Computed values

In₃GaSe₃S₃ in P1 was studied in rVV10 (remark: doubtful: it includes the strain energy of another functional's geometry), where its mixing energy relative to In₃GaS₆ and In₃GaSe₆ in the R3 structure equals 4.147 meV per atom.